| Formula | System | Functional | Remark | Result |
|---|---|---|---|---|
| reaction Al(CH3CH(CH2)CH3)(dmap)* → Al(dmap)* + CH3CH(CH2)CH3* on Al/Cu-terminated η2-CuAl(001) (axes b < c < a) | dmap: 1-dimethylamino-2-propoxide | harmonic transition-state theory on RPBE//rev-vdW-DF2 | - | log10(kf/s⁻¹) at 200 °C 4.8; log10(kf/s⁻¹) at 300 °C 6.2; log10(kf/s⁻¹) at 400 °C 7.3; log10(k_rev/s⁻¹) at 300 °C, per site at unit coverages 4.1 |
| decomposition of SiH3CH3* to CH3* + SiH3* on t-MoSi2(112) with Si termination and a precoverage of 9.7 CO/nm² | in-plane cell area 1.24 nm² | harmonic transition-state theory on RPBE//rev-vdW-DF2 | the surface itself rearranges; the layer rearranges into a lower form than its reference; an adsorbed state may be short-lived; the layer has a lower arrangement that the search missed; the barrier may be too high, as the path starts above the reactants' lowest state; counts from the reactant's rearranged layer; the top may be too high, as its layer is in a higher form than the reactant's; may include a further rebuilding of the surface; only an estimate, as no saddle converged; the reactant is unbound in this method, so this means little | log10(kf/s⁻¹) at 200 °C -21.0; log10(kf/s⁻¹) at 300 °C -15.3; log10(kf/s⁻¹) at 400 °C -11.3 |
| reaction TiCl4* → TiCl3* + Cl* on Al-terminated γ-TiAl(110) precovered with 6.6 C2H5 per nm² | in-plane cell area 1.37 nm² | harmonic transition-state theory on optB88-vdW//rev-vdW-DF2 | the same calculation in rev-vdW-DF2 missed its lab check on clean surfaces' barriers; the surface itself rearranges; the program warned about an electronic state; an adsorbed state may be short-lived; the saddle has no imaginary mode on a rigid slab; the layer rearranges into a higher form than its reference, and a lower one may exist; may include a further rebuilding of the surface; may be too fast, as any rise to the separated fragments isn't counted | log10(kf/s⁻¹) at 200 °C -6.3; log10(kf/s⁻¹) at 300 °C -3.0; log10(kf/s⁻¹) at 400 °C -0.7 |
| decomposition of chemisorbed or physisorbed SiH3Cl to surface-bound SiH2Cl and H on Si/Ti-terminated Ti5Si3(0001) | - | harmonic transition-state theory on r2SCAN+rVV10//rev-vdW-DF2 | the same calculation in rev-vdW-DF2 missed its lab check on barriers; run without spin, with rev-vdW-DF2's change with spin added; the program warned about an electronic state; the saddle has no imaginary mode on a rigid slab; the barrier may be too low, as DFT didn't follow the whole path; it probably has a faster way to split | log10(kf/s⁻¹) at 200 °C 9.3; log10(kf/s⁻¹) at 300 °C 9.9; log10(kf/s⁻¹) at 400 °C 10.4; log10(k_rev/s⁻¹) at 300 °C, per site at unit coverages -0.2 |
| surface reaction Si2H6* → SiH3SiH2* + H* on the (110) face of CsCl-type RuSi with mixed Ru–Si termination and 6.2 preadsorbed CO per nm² | in-plane cell area 0.97 nm² | harmonic transition-state theory on rev-vdW-DF2 | this method missed its lab check on clean surfaces' barriers; an adsorbate has partly split; an adsorbed state may be short-lived; it may split as it lands; the saddle has no imaginary mode on a rigid slab | log10(kf/s⁻¹) at 200 °C 12.1; log10(kf/s⁻¹) at 300 °C 12.4; log10(kf/s⁻¹) at 400 °C 12.7 |
| reaction CuCl* → Cu* + Cl* on Al/Cu-terminated θ-CuAl2(101) | - | harmonic transition-state theory on rev-vdW-DF2 | this method missed its lab check on barriers; it probably has a faster way to split | log10(kf/s⁻¹) at 200 °C 11.7; log10(kf/s⁻¹) at 300 °C 11.8; log10(kf/s⁻¹) at 400 °C 11.9; log10(k_rev/s⁻¹) at 300 °C, per site at unit coverages 10.4; log10 of the reactive sticking coefficient at 300 °C 0.0 |
| elementary step CH3C(O)2CHC(CH2)O* + * → CH3C(O)2CHC(CH)O* + H* on Rh(100) | - | harmonic transition-state theory on r2SCAN+rVV10//rev-vdW-DF2 | the same calculation in rev-vdW-DF2 missed its lab check on barriers | log10(kf/s⁻¹) at 200 °C 5.6; log10(kf/s⁻¹) at 300 °C 6.9; log10(kf/s⁻¹) at 400 °C 7.9; log10(k_rev/s⁻¹) at 300 °C, per site at unit coverages 7.9 |
| the reaction Al(Cp)* → Al* + (Cp)* on Al/Ru-terminated RuAl(110) | - | harmonic transition-state theory on RPBE//rev-vdW-DF2 | an adsorbate's ring lies on the surface, and has nearly left its metal | log10(kf/s⁻¹) at 200 °C 10.8; log10(kf/s⁻¹) at 300 °C 11.4; log10(kf/s⁻¹) at 400 °C 11.7 |
| the reaction CCH2NH2* → CCHNH2* + H* on Co/Si-terminated CoSi2(110) | - | harmonic transition-state theory on rev-vdW-DF2 | this method missed its lab check on barriers | log10(kf/s⁻¹) at 200 °C 5.1; log10(kf/s⁻¹) at 300 °C 6.6; log10(kf/s⁻¹) at 400 °C 7.7; log10(k_rev/s⁻¹) at 300 °C, per site at unit coverages 5.9 |
| elementary step OC(O)CC(O)O* + * → OC(O)CCO* + O* on Ir(100) | - | harmonic transition-state theory on rev-vdW-DF2 | this method missed its lab check on barriers; the saddle has no imaginary mode on a rigid slab | log10(kf/s⁻¹) at 200 °C 5.9; log10(kf/s⁻¹) at 300 °C 7.3; log10(kf/s⁻¹) at 400 °C 8.3; log10(k_rev/s⁻¹) at 300 °C, per site at unit coverages 9.6 |
| reaction SiH2I2* → SiH2I* + I* on Si-terminated tetragonal WSi2(112) precovered with 4.0 N(CH3)2 per nm² | in-plane cell area 1.24 nm² | harmonic transition-state theory on rev-vdW-DF2 | this method missed its lab check on clean surfaces' barriers; the barrier may be too high, as the path starts above the reactants' lowest state; the saddle has no imaginary mode on a rigid slab; the layer rearranges into a higher form than its reference, and a lower one may exist | log10(kf/s⁻¹) at 200 °C 3.5; log10(kf/s⁻¹) at 300 °C 5.0; log10(kf/s⁻¹) at 400 °C 6.0; log10(k_rev/s⁻¹) at 300 °C, per site at unit coverages -2.4; log10 γ (reaction probability per gas-phase collision with the surface, no blocking by the layer, 300 °C) -8.9 |
| the reaction ScCp2Cl* → Sc(cyclo[CCHCHCHCH])CpCl* + H* on Al/Sc-terminated Al3Sc(111) precovered with 10.3 Sc per nm² | 2.03 nm² cell | harmonic transition-state theory on rev-vdW-DF2 | this method missed its lab check on clean surfaces' barriers; the program warned about an electronic state; an adsorbed state may be short-lived; it may split as it lands; the surface itself rearranges; may be too fast, as any rise to the separated fragments isn't counted | log10(kf/s⁻¹) at 200 °C 13.0; log10(kf/s⁻¹) at 300 °C 13.1; log10(kf/s⁻¹) at 400 °C 13.1 |
| the reaction CH3NC(CH3)O* → CH3C(O)NCH2* + H* on Co(0001) | - | harmonic transition-state theory on rev-vdW-DF2 | this method missed its lab check on barriers | log10(kf/s⁻¹) at 200 °C 7.1; log10(kf/s⁻¹) at 300 °C 8.1; log10(kf/s⁻¹) at 400 °C 8.8; log10(k_rev/s⁻¹) at 300 °C, per site at unit coverages 7.4 |
| reaction SiH2Cl2* → SiHCl2* + H* on Si-terminated MnP-type RhSi(011) (axes b < a < c) precovered with 8.8 Cl per nm² | in-plane cell area 1.58 nm² | harmonic transition-state theory on RPBE//rev-vdW-DF2 | the reactant is unbound in this method, so this means little | log10(kf/s⁻¹) at 200 °C -8.9; log10(kf/s⁻¹) at 300 °C -5.4; log10(kf/s⁻¹) at 400 °C -2.9 |
| dissociation of CH3O* into HCHO* and H* on N-terminated ε-TaN(10-11) | - | harmonic transition-state theory on rev-vdW-DF2 | this method missed its lab check on barriers | log10(kf/s⁻¹) at 200 °C 1.2; log10(kf/s⁻¹) at 300 °C 3.2; log10(kf/s⁻¹) at 400 °C 4.6; log10(k_rev/s⁻¹) at 300 °C, per site at unit coverages -2.9 |
| the reaction Ni(acac)2* + H* → Ni(acac)* + Hacac* on Ni/Si-terminated NiSi(111) precovered with 2.6 H per nm² | 1.54 nm² cell, Hacac: acetylacetone (enol), acac: acetylacetonate | harmonic transition-state theory on rev-vdW-DF2 | this method missed its lab check on clean surfaces' barriers; the layer rearranges into a higher form than its reference, and a lower one may exist; the barrier may be far too high, as the path may not begin at the reactant's lowest pose; only an estimate, as no saddle converged; may be too fast, as any rise to the separated fragments isn't counted | log10 k_fwd (s⁻¹ per site, unit coverages) at 200 °C -5.1; log10 k_fwd (s⁻¹ per site, unit coverages) at 300 °C -2.1; log10 k_fwd (s⁻¹ per site, unit coverages) at 400 °C -0.1 |
| Al(CH3)3* → Al(CH3)2* + CH3* on Cl-precovered (6.6 nm⁻²) Al/Co-terminated CoAl(110) | in-plane cell area 0.91 nm² | harmonic transition-state theory on RPBE//rev-vdW-DF2 | the saddle has no imaginary mode on a rigid slab; the layer rearranges into a higher form than its reference, and a lower one may exist; DFT didn't follow the whole path; the reactant is unbound in this method, so this means little | log10(kf/s⁻¹) at 200 °C -1.9; log10(kf/s⁻¹) at 300 °C 0.3; log10(kf/s⁻¹) at 400 °C 1.8 |
| the reaction CH3CH(CH3)OH* → CH3C(CH3)OH* + H* on Mo(110) precovered with 10.7 CO per nm² | 1.12 nm² cell | harmonic transition-state theory on r2SCAN+rVV10//rev-vdW-DF2 | the same calculation in rev-vdW-DF2 missed its lab check on clean surfaces' barriers; the barrier may be too high, as the path starts above the reactants' lowest state; the layer rearranges into a higher form than its reference, and a lower one may exist; the barrier may be too low, as DFT didn't follow the whole path; may be too fast, as any rise to the separated fragments isn't counted | log10(kf/s⁻¹) at 200 °C -0.8; log10(kf/s⁻¹) at 300 °C 1.2; log10(kf/s⁻¹) at 400 °C 2.6; log10 γ (reaction probability per gas-phase collision with the surface, no blocking by the layer, 300 °C) -12.6 |
| hydrogen transfer from CH2C* to the Sc/Si-terminated ScSi(010) surface (c < a < b axis convention) to give CHC* and H* | - | harmonic transition-state theory on optB88-vdW//rev-vdW-DF2 | the same calculation in rev-vdW-DF2 missed its lab check on barriers | log10(kf/s⁻¹) at 200 °C 4.7; log10(kf/s⁻¹) at 300 °C 6.2; log10(kf/s⁻¹) at 400 °C 7.2; log10(k_rev/s⁻¹) at 300 °C, per site at unit coverages 5.7 |
| reaction SiH3N(CH3)2* → SiH2N(CH3)2* + H* on Si-terminated PtSi(011) (axes b < a < c) precovered with 3.8 N(CH3)2 per nm² | in-plane cell area 1.58 nm² | harmonic transition-state theory on RPBE//rev-vdW-DF2 | may be too fast, as any rise to the separated fragments isn't counted; the reactant is unbound in this method, so this means little | log10(kf/s⁻¹) at 200 °C 9.7; log10(kf/s⁻¹) at 300 °C 10.2; log10(kf/s⁻¹) at 400 °C 10.6 |
| reaction Ru(dmpd)2* + H* → Ru(dmpd)* + Hdmpd* on Ru(0001) precovered with 5.0 H per nm² | 1.59 nm² cell, Hdmpd: 2,4-dimethyl-1,3-pentadiene, dmpd: 2,4-dimethylpentadienyl | harmonic transition-state theory on optB88-vdW//rev-vdW-DF2 | the same calculation in rev-vdW-DF2 missed its lab check on clean surfaces' barriers; the search may have missed a lower arrangement of the layer; only an estimate, as no saddle converged; may be too fast, as any rise to the separated fragments isn't counted | log10 k_fwd (s⁻¹ per site, unit coverages) at 200 °C 5.3; log10 k_fwd (s⁻¹ per site, unit coverages) at 300 °C 6.5; log10 k_fwd (s⁻¹ per site, unit coverages) at 400 °C 7.3 |
| cleavage of TaI5* into TaI4* + I* on an Al3Ta(110) slab terminated by Al and pre-covered by 3.6 CH3CH(CH2)CH3 per nm² | in-plane cell area 1.4 nm² | harmonic transition-state theory on r2SCAN+rVV10//rev-vdW-DF2 | the same calculation in rev-vdW-DF2 missed its lab check on clean surfaces' barriers; the layer rearranges into a higher form than its reference, and a lower one may exist; may be too fast, as any rise to the separated fragments isn't counted | log10(kf/s⁻¹) at 200 °C 12.9; log10(kf/s⁻¹) at 300 °C 12.9; log10(kf/s⁻¹) at 400 °C 12.8 |
| Hf(NH3)F4* → HfF4* + NH3* on Hf/N-terminated HfN(100) | - | harmonic transition-state theory on r2SCAN+rVV10//rev-vdW-DF2 | the same calculation in rev-vdW-DF2 missed its lab check on barriers | log10(kf/s⁻¹) at 200 °C 2.3; log10(kf/s⁻¹) at 300 °C 4.2; log10(kf/s⁻¹) at 400 °C 5.5; log10(k_rev/s⁻¹) at 300 °C, per site at unit coverages 4.9 |
| the reaction Zr(CH3O)(MeCp)(CH3)* → Zr(MeCp)(CH3)* + CH3O* on Al-terminated D023-ZrAl3(110) | - | harmonic transition-state theory on RPBE//rev-vdW-DF2 | - | log10(kf/s⁻¹) at 200 °C 6.3; log10(kf/s⁻¹) at 300 °C 7.5; log10(kf/s⁻¹) at 400 °C 8.4; log10(k_rev/s⁻¹) at 300 °C, per site at unit coverages 3.5 |